Computed values

tetragonal BaSrTi2O6(100) [perovskite (110)]/orthorhombic Bi2SiO5(110) interface; r2SCAN+rVV10; work of separation: 1.15 J/m²; shortest distance across: 2.10 Å; interface dipole: 0.45 eV
P4/nmm Ta2Se(001) on F-43m AlSb(110); r2SCAN+rVV10 (remark: this method failed a lab check: work of separation); work of separation: 0.27 J/m²